LaLu2AlO6(110) surface (space group Pmn21) (9.3 Å thick film) was studied in mBEEF (remark: doubtful: it includes the strain energy of another functional's geometry), where its surface energy equals 0.6 J/m².
Within DFT (r2SCAN), ScPtNiGa(11-20) surface (space group P-6m2) (10.4 Å thick film) is found to have a surface energy of 1.6 J/m².
The (001) surface of Fe3Si4 (space group C2/m) (8.9 Å film) was studied in DFT-PBEsol, where its surface energy equals 1.9 J/m².
The (100) surface of Ta4FeCo (space group I422) (6.0 Å film) was studied in hybrid DFT (HSE06) (remark: doubtful: it includes the strain energy of another functional's geometry), where its surface energy equals 3.1 J/m².